With optB88-vdW//rev-vdW-DF2, we obtain for Ir(cod)Cp adsorbed on Ir(211) precovered with 1.6 (Cp) per nm² (1.82 nm² cell, cod: 1,5-cyclooctadiene) (remark: the same calculation in rev-vdW-DF2 missed its lab check on clean surfaces) a formation energy (against Ir(cod)Cp(g)) of -3.12 eV and a coverage-induced change in adsorption energy from the clean surface (positive if weaker) of 0.84 eV.
Calculations on Zr(CH3O)(CH3) adsorbed on Al-terminated D023-ZrAl3(110) with rev-vdW-DF2 (remark: this method missed its lab check) yield a formation energy w.r.t. Zr(s) + CH₄(g) + H₂O(g) + H₂(g) of -0.59 eV.
Calculations on Ni on Si's site near the interface of pseudomorphic Si0.75Ge0.25 on Si(001) (2.1 Å into the Si0.75Ge0.25 from interface 1, at a site bonded to 4 Si, Fermi level at the VBM of Si0.75Ge0.25, against fcc Ni and Si) with hybrid DFT (HSE06) (remark: one site in one model; a hybrid's energy for a metal is a doubtful reference; not checked against measurements) yield a formation energy, charge state +1 of 2.00 eV, a formation energy, charge state 0 of 1.82 eV, a formation energy, charge state -1 of 2.22 eV and a formation energy, charge state -2 of 3.01 eV.
With r2SCAN+rVV10//rev-vdW-DF2, we obtain for Hf(cyclo[CCHCHCHCH])Cp adsorbed on Hf/N-terminated HfN(100) (remark: the same calculation in rev-vdW-DF2 missed its lab check) an E_form (ref. Hf(s), CH₄(g), H₂(g)) of 9.66 eV.
Calculations on the Sn_Ga substitutional defect near the amorphous SiO₂–amorphous InGaZnO₄ interface, model 2 (3.9 Å into the amorphous InGaZnO4 from interface 1, at a site bonded to 4 O, Fermi level at the VBM of amorphous InGaZnO4, against grey Sn and α-Ga) with DFT (r2SCAN) (remark: one site in one model; not checked against measurements) yield a formation energy, charge state +1 of -0.58 eV.
With optB88-vdW//rev-vdW-DF2, we obtain for SiF/Rh(100) (remark: the same calculation in rev-vdW-DF2 missed its lab check) a formation energy taking HF(g), SiH₄(g) and H₂(g) as reference states of -3.75 eV.
Calculations on N_O near the a-Al₂O₃/a-InGa₃Zn₂O₈ interface (5.2 Å into the amorphous Al2O3 from interface 1, at a site bonded to 4 Al, Fermi level at the VBM of amorphous InGa3Zn2O8, against N2 molecules and O2 molecules) with HISS (remark: one site in one model; includes a wider rearrangement of the stack; not converged with the cell's size; not checked against measurements) yield a formation energy, charge state +5 of -5.81 eV and a formation energy, charge state +4 of -3.18 eV.
With hybrid DFT (HSE06), we obtain for H_i close to the Si(111)–Si₃N₄ boundary (position 0.6 Å into a-Si₃N₄ from interface 1, 1 N nearest neighbours at charge +1, 1 Si nearest neighbours at charge -1, E_F at the top of the Si valence band, chemical potential set by H₂ molecules) (remark: one site in one model; its rebonding leaves an atom further out short of a bond; not checked against measurements) a formation energy, charge state 0 of 1.20 eV.
With rev-vdW-DF2, we obtain for SiF₃/Pt(111) (remark: this method missed its lab check) a formation energy taking HF(g), SiH₄(g) and H₂(g) as reference states of -5.16 eV.
With hybrid DFT (HSE06), we obtain for a Ge monovacancy near the interface between SiO₂ and Ge(001) (in Ge, 7.7 Å from interface 1, site coordinated by 4 Ge, E_F at the Ge VBM, chemical potential referenced to Ge) (remark: one site in one model; not checked against measurements) a formation energy, charge state -4 of 5.00 eV.
Calculations on atomic H adsorbed on Ru(10-15) precovered with 3.0 O per nm² (1.35 nm² cell) with optB88-vdW//rev-vdW-DF2 (remark: the same calculation in rev-vdW-DF2 missed its lab check on clean surfaces) yield an energy of formation from H₂(g) of -0.53 eV and a coverage-induced change in adsorption energy from the clean surface (positive if weaker) of 0.08 eV.
With hybrid DFT (HSE06), we obtain for Sn_Ga near the a-Al₂O₃/a-InGaZnO₄ interface (0.4 Å into the amorphous InGaZnO4 from interface 2, at a site bonded to 5 O, Fermi level at the VBM of amorphous InGaZnO4, against grey Sn and α-Ga) (remark: one site in one model; a hybrid's energy for a metal is a doubtful reference; not checked against measurements) a formation energy, charge state +1 of -1.66 eV.